Calculated properties

Crystal  Symmetry  Case  Method  Remark  Result
GaGe₂Te  R3m  -  HSE06  -  computed Eg 0.85 eV
Th3P4-type Th₃As₄  -  temperature: 600, bands: hse06, carriers: holes, doping: 19  phonons at Γ and the response to a field (r2SCAN)  -  static relative permittivity supplied to AMSET 34.1; effective polar optical phonon energy ħω_po 24 meV
zirconium tritelluride  P2₁/m  wavelength: 633, thickness: 10  r2SCAN, for the best-conducting or the mean polarisation  -  energy ħω_pl of the lowest plasma resonance (highest-conductivity or mean polarisation) 17.86 eV
Mg₆Ta₂SiC  P3m1  -  r2SCAN  -  solar absorptance of a flat surface 25 %; localized surface plasmon resonance quality factor −ε1/ε2 at 532 nm 1.21; optical reflectivity at a wavelength of 532 nm 75 %; T_vis (daylight, 10 nm thick film) 21 %; reflectance contrast between polarisations at 532 nm 3 points
SrHgTeS  Cmc2₁  -  r2SCAN with independent particles and vdW-DF-cx's gap, at long wavelengths  -  independent-particle birefringence Δn in the long-wavelength limit 0.311; zero-frequency IPA refractive index n(0) 3.15
InGaTeO₆  P312  -  r2SCAN, with polar phonons by Feynman's polaron  -  large-polaron mass m_pol (electrons) 0.311 m0
LaAuSi  I41md  -  r2SCAN  -  E_form -0.92 eV/atom
Dy₄Rh₅Bi₄  P-43m  -  r2SCAN  4f moments left out  max. atomic moment 0.67 μB; saturation magnetisation μ_0M_s 0.06 T; Fermi-level spin polarization magnitude 16 %; energy of the lowest non-ferromagnetic order relative to the ferromagnetic state 46.2 meV per magnetic atom